Computed values

Q: What does r2SCAN on HSE06 geometries give for the complex formed by an O atom occupying a N lattice site and an Al atom occupying a B lattice site in hexagonal BN (at the measured lattice, charge 0, spin 1/2, about Cs symmetry, nucleus: B with 3 N at 1.44 to 1.45 Å, 2.56 Å from the atom with the most spin, mean of 2 alike) (remark: in a test radical the isotropic part was over 25% off the all-electron value)?
A: The isotropic ¹¹B hyperfine coupling constant is 0.24 MHz and the dipolar hyperfine coupling T of ¹¹B (A∥ = a_iso + 2T) is -1.22 MHz.